DFT results

Q: What does r2SCAN molecular dynamics give for a knocked-on gallium atom in ordered In0.5Ga0.5As (ZB with CuAu ordering, 4 As nearest neighbours, 144-atom cell, 0 K, PKA direction [0.32 -1 -0.62], 23° off the nearest-neighbour bond, straight-line miss distance 1.0 Å at the As atom 2.3 Å ahead) (remark: not checked against measurements)?
A: The displacement threshold energy E_d for creating a stable defect of any kind is 23.7 eV and the displacement threshold energy E_d for creating a Frenkel pair of any atom is 23.7 eV.

Q: What does r2SCAN molecular dynamics give for a knocked-on sulfur atom in MoS2 (2H phase, PKA bonded to 3 Mo atoms, 150-atom cell at 0 K, r2SCAN+rVV10 lattice constants, PKA launched ~3° off [10-10] and 65° from the vector to a bonded neighbour, aimed 1.4 Å wide of the Mo atom 3.7 Å in front) (remark: not checked against measurements)?
A: The displacement threshold energy E_d for creating a stable defect of any kind is 15.0 eV and the displacement threshold energy E_d for creating a Frenkel pair of any atom is 15.0 eV.

Task: estimate the r2SCAN molecular dynamics result for a knocked-on magnesium atom in MgO in Fm-3m, No. 225 (struck atom coordinated to 6 O, 184 atoms per cell, 0 K, momentum transfer along [-1 0.09 0.76], 37° off the direction to a bonded atom, Mg lying 2.9 Å downrange at a lateral offset of 0.5 Å) (remark: this method missed its lab check in oxides; the damage is inferred, as a replacement chain ran right across the periodic cell).
Answer: displacement threshold energy E_d for creating a stable defect of any kind 70.8 eV and displacement threshold energy E_d for creating a Frenkel pair of any atom 70.8 eV

Task: estimate the r2SCAN molecular dynamics result for a knocked-on fluorine atom in AlF3 (α-AlF3, 2 Al neighbours, 176-atom supercell at 0 K, PKA direction ≈3° from [11-20], 39° from the closest bond direction, impact parameter 0.2 Å with the F atom 4.8 Å ahead) (remark: not checked against measurements).
Answer: displacement threshold energy E_d for creating a stable defect of any kind 21.6 eV and displacement threshold energy E_d for creating a Frenkel pair of any atom 21.6 eV